SrAu9In2 (space group R-3m, no. 166) | r2SCAN | interband ε2 (3 eV) 9.0 | interband ε2 (5 eV) 4.5
La6AgGa5 (space group Immm, no. 71) | r2SCAN | interband ε2 (0.5 eV) 48 | interband ε2 (0.75 eV) 40 | interband ε2 (1 eV) 47 | interband ε2 (1.25 eV) 41 | interband ε2 (1.5 eV) 32 | interband ε2 (2 eV) 22
U3ScSb5 (space group P63/mcm, no. 193) | r²SCAN+rVV10 | interband ε2 (3 eV) 15 | interband ε2 (5 eV) 12
ScSi2 (scandium disilicide) (space group Cmcm, no. 63) | r2SCAN | interband ε2 (3 eV) 17 | interband ε2 (5 eV) 12
La2IrPdAs2O2 (space group P-4m2, no. 115) | r2SCAN | interband ε2 (3 eV) 8.3 | interband ε2 (5 eV) 5.8
Rh2ZnSn (space group P4/mmm, no. 123) | r2SCAN | interband ε2 (0.5 eV) 37 | interband ε2 (0.75 eV) 24 | interband ε2 (1 eV) 20 | interband ε2 (1.25 eV) 20 | interband ε2 (1.5 eV) 19 | interband ε2 (2 eV) 15
Ba2Sr4Bi3O2 (space group I4/mmm, no. 139) | r²SCAN+rVV10 | interband ε2 (3 eV) 6.0 | interband ε2 (5 eV) 7.6
CaP5 (space group P21/m, no. 11) | r2SCAN | interband ε2 (0.5 eV) 0.56 | interband ε2 (0.75 eV) 2.1 | interband ε2 (1 eV) 5.8 | interband ε2 (1.25 eV) 5.2 | interband ε2 (1.5 eV) 3.9 | interband ε2 (2 eV) 6.5
Ba2CaZn (space group P4/mmm, no. 123) | r2SCAN | interband ε2 (3 eV) 3.6 | interband ε2 (5 eV) 2.9
Ti2ZnIn (space group P4/mmm, no. 123) | r2SCAN | interband ε2 (3 eV) 15 | interband ε2 (5 eV) 12
Sc2Cu4Zn5 (space group Fmmm, no. 69) | r2SCAN | interband ε2 (0.5 eV) 118 | interband ε2 (0.75 eV) 66 | interband ε2 (1 eV) 42 | interband ε2 (1.25 eV) 35 | interband ε2 (1.5 eV) 36 | interband ε2 (2 eV) 18
Ho6Ni2Ga (space group Immm, no. 71) | r2SCAN | interband ε2 (3 eV) 12 | interband ε2 (5 eV) 5.5
Ca2PtCu2 (space group Immm) | r2SCAN | interband ε2 (0.5 eV) 39 | interband ε2 (0.75 eV) 25 | interband ε2 (1 eV) 13 | interband ε2 (1.25 eV) 15 | interband ε2 (1.5 eV) 14 | interband ε2 (2 eV) 8.4
Fe2Si3 (space group P-3m1, no. 164) | r2SCAN | interband ε2 (3 eV) 8.0 | interband ε2 (5 eV) 8.9
CH5S (space group Cc, no. 9) | r²SCAN+rVV10 | interband ε2 (3 eV) 0.30 | interband ε2 (5 eV) 0.33
Ti3Ni2Pd (space group P4/mmm, no. 123) | r2SCAN | interband ε2 (3 eV) 17 | interband ε2 (5 eV) 11